DFT results

Crystal, Symmetry, Case, Theory, Energy relative to the unstrained cell [meV/atom], "Uniaxial stress, positive in tension [GPa]"
BaSrRhH5, Imm2, -1.2% uniaxial strain along [100], PBEsol, 0.448, -0.589